Computed values

We ran r²SCAN on monoclinic SrCaZn₂O₄ (P2₁/c, monoclinic) and found that its formation energy is -2.3 eV/atom.
When the (1 0 2) surface of tetragonal Tm₂BiO₂ (I4/mmm, tetragonal) is calculated with r²SCAN, the surface energy is 0.9 J/m2.
When orthorhombic FeNi₂B₃ (Cmcm, orthorhombic) is calculated with r²SCAN, the net magnetic moment is 0.0 μB/atom.
We ran r²SCAN on the (20-23) surface of BaNi9P5 (P63/mmc) (no spin) and found that its surface energy is 1.4 J/m2.
We ran Boltzmann equation in PET-MAD, on a structure that the potential relaxed and DFT didn't on Cs2NaP3O9 (R3) (temperature: 300) and found that its mean width of the phonons, as a share of their frequency, at 300 K by the Boltzmann equation in a learned potential is 11.40 %.
We ran PBEsol on rhombohedral Si₁₃C₁₄P (R3, rhombohedral) (compare: mixture) and found that its volume in PBEsol is 10.24 Å³ per atom and its formation energy in PBEsol is -0.216 eV per atom.
When cubic Ag₃Sn₂Ge₃P₆ (I4̄3m, cubic) is calculated with Meep, on r2SCAN with the gap of HSE06, the wire-grid extinction ratio at 365 nm is 51.0 dB and the wire-grid transmittance at 365 nm is 60 %.
We ran r2SCAN+rVV10 on trigonal MoSeS (P3̄m1, trigonal) and found that its shear modulus is 29 GPa and its Young's modulus is 74 GPa.